Calculated properties

Task: estimate the learned potential, on a structure that it relaxed and DFT didn't result for a (10$\bar{1}$0)-oriented surface of wurtzite zinc oxide (space group P6$_3$mc, No. 186).
Answer: adsorption energy of OH by a learned potential, which relaxed the structure 2.03 eV